Calculated properties

With r2SCAN+rVV10 shifted to the HSE06 gap, we obtain for KYMgSe3 in Cmcm a long-wavelength refractive index of 2.21, a high-frequency dielectric constant of 4.90, a real refractive index (589 nm) of 2.33, a long-wavelength refractive-index anisotropy of 0.101, a double refraction for 589 nm light of 0.133 and an Abbe number (ν_d) of 13.

Calculations on Ba4CaSn3O12 in Im-3m with DFT (r2SCAN) yield an average Bader volume per Ba atom of 23.0 Å3, an average Bader volume per Ca atom of 10.4 Å3, an average Bader volume per Sn atom of 9.6 Å3 and an average Bader volume per O atom of 14.1 Å3.

Calculations on inverse Heusler Mn2CoSi in F-43m with r2SCAN + SOC yield a total spin magnetisation (μ₀M_spin) of 0.78 T.

Calculations on MgCdS2 in Pmn2_1 with DFT (r2SCAN) yield a hole mass along the a-axis of 0.36 m_0, an effective mass of holes in the c direction of 3.6 m_0 and a m_h* (∥ b) of 8.5 m_0.

Calculations on Y2ScRh4Ge3 in P-4m2 with DFT (r2SCAN) yield an average interband contribution to Im(ε) in the 800–2500 nm range of 32.

With r2SCAN shifted to the HSE06 gap, we obtain for Sr6ZnNb2O12 in C2/m a direct absorption onset at α = 1 μm⁻¹ of 4.28 eV, a calculated energy difference ΔE (absorption onset minus band gap) of 0.62 eV, a direct absorption onset at α = 10 μm⁻¹ of 4.98 eV, an α_direct at λ = 589 nm of 0.00 per μm and a η_max of an ideal 0.5 μm thick solar cell (direct transitions only) of 0.0 %.

Calculations on ScCu2 in I4/mmm with DFT (r2SCAN) yield a real part of the dielectric function at 633 nm of 5.4 and an Im(ε) at 633 nm of 15.

Calculations on YNbAl in P4/nmm with DFT (r2SCAN) (remark: elastically unstable) yield a crystal density of 5.08 g/cm^3.